Computed values

Crystal; Case; Theory; Remark; Result
Zr diffusion along the Σ5 (210)[001] symmetric tilt grain boundary in fcc Al; -; GGA-PBEsol; "the same calculation in r2SCAN missed its lab check; may depend on the cell's width"; migration barrier of the Zr interstitial or interstitialcy (along [1-20]) 1.39 eV
lateral Zr diffusion within the coincidence-lattice interface of Cu(111) on N-terminated TiN(111); 4:3 lattice match, 30° rotation, strains of -2.4% and -2.4% in TiN; RPBE; "the same calculation in r2SCAN missed its lab check; an idealized interface; may depend on the cell's width"; "migration barrier of the Zr interstitial or interstitialcy (along [-101]) 1.58 eV; migration barrier of the Zr interstitial or interstitialcy (along [1-21]) 1.58 eV"